Calculated properties

crystal	symmetry	method	remark	result
La5LuGe2	Amm2	r²SCAN	-	highest magnetic moment on any atom 0.31 Bohr magnetons; saturation magnetization 0.00 T; modulus of the electron spin polarization P(E_F) 0.0 %; FM stabilisation energy against the most favourable competing order -7 meV per magnetic atom
hexagonal rhenium(VI) oxide	P6/mmm	r²SCAN	the magnetic order is undecided	highest magnetic moment on any atom 0.18 Bohr magnetons; saturation magnetization 0.09 T; modulus of the electron spin polarization P(E_F) 69 %; FM stabilisation energy against the most favourable competing order 0.0 meV per magnetic atom
La2Pt2I	P63/mmc	r2SCAN+rVV10	the magnetic order is undecided	highest magnetic moment on any atom 0.07 Bohr magnetons; saturation magnetization 0.05 T; modulus of the electron spin polarization P(E_F) 26 %; FM stabilisation energy against the most favourable competing order 2 meV per magnetic atom
NbFeB3	Cmcm	PBEsol	-	highest magnetic moment on any atom 0.71 Bohr magnetons; saturation magnetization 0.00 T; modulus of the electron spin polarization P(E_F) 0.0 %; FM stabilisation energy against the most favourable competing order -5 meV per magnetic atom
ScRh2Be3	P6/mmm	r²SCAN	the magnetic order is undecided	highest magnetic moment on any atom 0.17 Bohr magnetons; saturation magnetization 0.06 T; modulus of the electron spin polarization P(E_F) 9 %; FM stabilisation energy against the most favourable competing order 3 meV per magnetic atom
orthorhombic YFeRuB₂	Fdd2	r²SCAN	-	highest magnetic moment on any atom 1.72 Bohr magnetons; saturation magnetization 0.00 T; modulus of the electron spin polarization P(E_F) 0.0 %; FM stabilisation energy against the most favourable competing order -5 meV per magnetic atom
triclinic NiPS₄	P1̄	r²SCAN	-	highest magnetic moment on any atom 0.76 Bohr magnetons; saturation magnetization 0.00 T
tetragonal Ba₂NpS₆	I4̄m2	r²SCAN	the magnetic order is undecided	highest magnetic moment on any atom 2.94 Bohr magnetons; saturation magnetization 0.15 T; FM stabilisation energy against the most favourable competing order 0.0 meV per magnetic atom
tetragonal KCo₂Sb₂	I4/mmm	r2SCAN+rVV10	-	highest magnetic moment on any atom 1.58 Bohr magnetons; saturation magnetization 0.00 T; modulus of the electron spin polarization P(E_F) 0.0 %; FM stabilisation energy against the most favourable competing order -50 meV per magnetic atom
rhombohedral TmCuGaO₄	R3m	r²SCAN	4f moments left out; the magnetic order is undecided	highest magnetic moment on any atom 0.67 Bohr magnetons; saturation magnetization 0.14 T; modulus of the electron spin polarization P(E_F) 100 %; FM stabilisation energy against the most favourable competing order -1 meV per magnetic atom
Rh2TiSn	Fm-3m	r²SCAN	-	highest magnetic moment on any atom 0.35 Bohr magnetons; saturation magnetization 0.18 T; modulus of the electron spin polarization P(E_F) 2 %; FM stabilisation energy against the most favourable competing order 3 meV per magnetic atom
tetragonal CeOsPN	P4/nmm	r²SCAN	-	highest magnetic moment on any atom 0.82 Bohr magnetons; saturation magnetization 0.00 T; modulus of the electron spin polarization P(E_F) 0.0 %; FM stabilisation energy against the most favourable competing order -10.7 meV per magnetic atom